Calculated properties

Task: estimate the Boltzmann equation in PET-MAD, on a structure that the potential relaxed and DFT didn't result for LuF3 (P63/m) (temperature: 300).
Answer: mean lattice thermal conductivity at 300 K by the Boltzmann equation in a learned potential 6.29 W/(m K), lattice thermal conductivity in its best direction at 300 K by the Boltzmann equation in a learned potential 8.78 W/(m K), lattice thermal conductivity in its worst direction at 300 K by the Boltzmann equation in a learned potential 5.04 W/(m K), ratio of the best direction's lattice thermal conductivity to the worst's at 300 K by the Boltzmann equation in a learned potential 1.74, mean lattice thermal conductivity with one isotope of each element at 300 K by the Boltzmann equation in a learned potential 6.29 W/(m K) and mean width of the phonons, as a share of their frequency, at 300 K by the Boltzmann equation in a learned potential 2.5 %